Computed values

## ZnSc2GeN4 (space group I-42m)
hybrid DFT (HSE06) results
calculated smallest direct gap: 4.068 eV